Calculated properties

Crystal & Theory & Electron–phonon coupling constant times mean square phonon energy [meV²] & Logarithmic average phonon frequency ω$_{log}$ [meV] \\
\hline
Cr3Si-type Mo$_3$Al & PBEsol & 206 & 24.8 \\